Calculated properties

Crystal	Case	Theory	Remark	Thermochemical onset at 0 K [eV]
gas-phase ion-pair formation e⁻ + MnCp(CO)(NCMe) → MnCp(CO)⁻ + MeCN⁺ + e⁻	NCMe: acetonitrile	ωB97M-V//ωB97X-D3(BJ)	not checked against measurements; a ground state's spin is unsure; spin-contaminated	11.91
gas-phase dissociative ionization e⁻ + RuCpEt → RuEt + Cp⁺ + 2 e⁻	-	CCSD(T)//ωB97X-D3(BJ)	not checked against measurements; a large triples correction; a species has a lower, rearranged form	13.00
gas-phase dissociative electron attachment e⁻ + Cu(nacnac)(N2) → Cu(N2) + nacnac⁻	nacnac: N,N'-dimethyl-2,4-pentanediiminato	PBE0-D3(BJ)//ωB97X-D3(BJ)	not checked against measurements; a ligand is only loosely held, with no true bond	2.36
gas-phase dissociative electron attachment e⁻ + SnMe3(NiPr2) → SnMe2(NiPr2)⁻ + CH3	-	r2SCAN-D4//ωB97X-D3(BJ)	not checked against measurements	0.82